Calculated properties

- interstitial O<sub>2</sub> molecule in amorphous In-Ga-Zn oxide (In:Ga:Zn = 2:1:3), averaged over void-adjacent sites: HSE06 (relaxed in HSE06) (remark: a learned potential made the glass; not checked against measurements, and a related check on crystals missed) transition level below conduction band (0/-2) 0.71 eV, transition level below conduction band (0/-1) 0.77 eV, transition level below conduction band (-1/-2) 0.64 eV